With DFT-r2SCAN, we obtain for Be2Cu2O5 in No. 164 a mass per unit volume of 4.88 g cm⁻³, an E_compound − E_competing phases of 200 meV atom⁻¹, an energy of cohesion of 4.76 eV per atom and a density of states at the Fermi level of 0.09 per eV per atom.